PBEsol at r2SCAN's lattice gives the Zr(Y)–O(i) complex in bixbyite yttrium(III) oxide (charge -2, C1 symmetry, local vibrational mode: the highest of 2, mainly a stretch of Zr-O) (remark: its lab check passed, but had no case like this) a ν_harm of 651 cm^-1.

DFT (r2SCAN) predicts that the C(P)–Si(In) complex in zinc-blende indium(III) phosphide in F-43m (charge 0, C3v symmetry, local vibrational mode: the highest of 6 found about its light atoms, shared by the defect's Si and C) (remark: further local modes may be missing) has a ν_harm of 658 cm^-1, a harmonic vibrational frequency (64-site supercell, single k-point) of 663 cm^-1, a harmonic wavenumber ν̃ with the defect's carbon-12 atom replaced by carbon-13 of 637 cm^-1 and a harmonic frequency with the defect's ²⁸Si replaced by ³⁰Si of 653 cm^-1.

r2SCAN+rVV10 predicts that the band of the bend of OH bonded to Si (mixed with the Si-O stretch of OH bonded to Si; motion of the slab's own bonds; the lower in wavenumber of 2 such; one mode per cell) at the reacting site before the step O-SiMe3* + MoO2Cl2 → O-MoO2Cl* + SiMe3Cl (earlier: SiMe3(NMe2) binds at O-H and loses NMe2 as HNMe2) on α-cristobalite SiO2(101) with 4.9 single silanols per nm² (1.6 nm² cell) (remark: such values missed their lab check in r2SCAN+rVV10) has a ν̃_harm of 885 cm^-1.

DFT (r2SCAN) predicts that the Sn(Ga)–F(i) complex in wurtzite gallium(III) nitride (charge 0, Cs symmetry, local vibrational mode: the 2nd highest of 6, mostly of atoms other than the defect's F) has a ν_harm of 797 cm^-1.

RPBE predicts that the Cl(Se)–P(Se) complex in 2H-tungsten(IV) selenide in P63/mmc (2H polytype, at the measured lattice, charge 0, C3v symmetry, local vibrational mode: the 2nd highest of 2, 2-fold degenerate) has a ν_harm of 337 cm^-1.

DFT (r2SCAN) gives the C(O)–Si(Ga) complex in beta-gallia in C2/m (charge 0, at a 3-fold site of O and a 4-fold site of Ga, C1 symmetry, local vibrational mode: the highest of 4, shared by the defect's C and Si) (remark: its lab check passed, but had no case like this) a ν_harm of 991 cm^-1, a harmonic frequency with the defect's ²⁸Si replaced by ³⁰Si of 984 cm^-1 and a harmonic wavenumber ν̃ with the defect's carbon-12 atom replaced by carbon-13 of 962 cm^-1.

rev-vdW-DF2 predicts that the band of the bend of CH bonded to two C (mixed with the C-C stretch of CH bonded to two C; the highest in wavenumber of 9 such; one mode per cell) at the reacting site after the step Si-H* + SiPh(OMe)3 → Si-SiPh(OMe)2* + MeOH on Si(100)-(2×1), with one H on each dimer atom (1.2 nm² cell) (remark: the product may have lower forms) has a ν̃_harm of 1471 cm^-1.

RPBE at r2SCAN's lattice predicts that the H(i)–H(i) complex in cubic boron nitride (charge 0, C3v symmetry, local vibrational mode: the 3rd highest of 3, a bend or wag of H across its bond to B, 2-fold degenerate) has a ν_harm of 1844 cm^-1.